Computed values

When the band of the Mo-S stretch of SH bonded to Mo (mixed with the Mo-Cl stretch of Cl bonded to Mo; one mode per cell) at the reacting site after the step O-MoCl4* + H2S → O-MoCl3(SH)* + HCl (earlier: MoCl5 binds at O-H and loses Cl as HCl) on α-cristobalite SiO2(101) surface with 4.9 single silanol groups per nm² (supercell cross-section 1.6 nm²) is calculated with rev-vdW-DF2 (remark: the product may have lower forms), the mean length of the stretching bonds is 2.288 Å.
We ran r²SCAN+rVV10 on the band of the Mo-O stretch of O bonded to Mo (one mode per cell) at the reacting site after the step MoO2Cl2 → MoO2Cl* + Cl* on clean wurtzite ZnO(10-10) (supercell cross-section 1.3 nm²) (remark: the product may have lower forms) and found that its mean length of the stretching bonds is 1.665 Å and its Cartesian force constant between the bond's two atoms (along the bond) is 53.0 eV/Å².
We ran PBEsol on the band of the C-O stretch of CO bonded to W (2 modes per cell) at the reacting site after the step W(CO)6 → W(CO)5* + CO* on uncovered (110) face of molybdenum (supercell cross-section 1.1 nm²) (remark: the product may have lower forms) and found that its mean length of the stretching bonds is 1.153 Å.
We ran rev-vdW-DF2 on the band of the symmetric N-H stretch of weakly hydrogen-bonded NH2 bonded to Si (one mode per cell) at the reacting site after the step N-HfCl3* + N2H4 → N-HfCl2(NHNH2)* + HCl (earlier: HfCl4 binds at N-H and loses Cl as HCl) on β-Si3N4(0001) functionalized with NH2 at 6.0/nm² and NH at 6.0/nm² (supercell cross-section 1.5 nm²) (remark: the product may have lower forms) and found that its mean length of the stretching bonds is 1.020 Å.
When the band of the Rh-H stretch of RhH bonded to 9 Rh and Si (one mode per cell) at the reacting site before the step SiH2Cl* → SiH2* + Cl* (earlier: SiH2Cl2 dissociates at its bond to Cl) on uncovered (111) face of rhodium (supercell cross-section 1.0 nm²) is calculated with r²SCAN+rVV10, the mean length of the stretching bonds is 1.602 Å and the Cartesian force constant between the bond's two atoms (along the bond) is 11.9 eV/Å².
We ran PBEsol on the band of the O-H stretch of OH bonded to Ga and In (2 modes per cell) at the reacting site before the step O-H* + AlMe3 → O-AlMe2* + CH4 on a-InGaZnO4 (6.9 OH/nm²) (supercell cross-section 1.2 nm²) (remark: one small patch, and a learned potential made the glass) and found that its mean length of the stretching bonds is 0.974 Å.
When the band of the Si-H stretch of SiH bonded to three Si (4 modes per cell) beside the reacting site before the step SnCl4(g) → SnCl3* + Cl* (at two bonded surface atoms (bare Si and bare Si)) on Si(110) with adsorbed H covering the rest of the surface (supercell cross-section 1.3 nm²) is calculated with r²SCAN+rVV10, the mean length of the stretching bonds is 1.495 Å and the Cartesian force constant between the bond's two atoms (along the bond) is 15.8 eV/Å².
We ran PBEsol on the band of the C-C stretch of CH2 bonded to C and Si (mixed with the rock of CH3 bonded to C; the higher in wavenumber of 2 such; one mode per cell) at the reacting site after the step O-H* + Si(nPr)Cl3 → O-Si(nPr)Cl2* + HCl on hydroxylated α-Al2O3(0001), with 15.3 bridging OH per nm² (1.4 nm² cell) (remark: the product may have lower forms) and found that its mean length of the stretching bonds is 1.528 Å.
When the band of the Hf-N stretch of N bonded to two C and Hf (mixed with the rock of CH3 bonded to C; 2 modes per cell) at the reacting site after the step Si-H* + Hf(NEtMe)4 → Si-Hf(NEtMe)3* + HNEtMe on H-terminated Si0.5Ge0.5(100)-(2×1) (one H per dimer atom) (supercell cross-section 1.2 nm²) is calculated with PBEsol (remark: one random arrangement of the alloy; the product may have lower forms), the mean length of the stretching bonds is 2.006 Å.
We ran PBEsol on the band of the antisymmetric C-H stretch of CH3 bonded to Si (6 modes per cell) at the reacting site after the step SiHMe3 → SiMe3* + H* on bare Ir(111) (1.0 nm² cell) (remark: the product may have lower forms) and found that its mean length of the stretching bonds is 1.106 Å.
We ran rev-vdW-DF2 on the band of the symmetric Cu-O stretch of O bonded to three Cu (one mode per cell) at the reacting site after the step MoO2Cl2 → MoOCl2* + O* on uncovered (111) face of copper (supercell cross-section 0.9 nm²) (remark: the product may have lower forms) and found that its mean length of the stretching bonds is 1.885 Å.
When the band of the N-C stretch of CH3 bonded to N (mixed with the N-C stretch of CH2 bonded to C and N; C-C stretch of CH3 bonded to C; the higher in wavenumber of 2 such; 2 modes per cell) at the reacting site after the step Ge-H* + Hf(NEtMe)4 → Ge-Hf(NEtMe)3* + HNEtMe on H-passivated Ge(100)-2×1 surface made up of H–Ge–Ge–H dimers (supercell cross-section 1.3 nm²) is calculated with PBEsol (remark: the product may have lower forms), the mean length of the stretching bonds is 1.449 Å.
When the band of the Si-H stretch of SiH bonded to three Ru (one mode per cell) at the reacting site after the step SiH3* → SiH2* + H* (earlier: SiH4 dissociates at its bond to H) on uncovered (0001) face of ruthenium (supercell cross-section 1.0 nm²) is calculated with rev-vdW-DF2 (remark: other bonds also changed, which the equation doesn't show; the product may have lower forms), the mean length of the stretching bonds is 1.503 Å.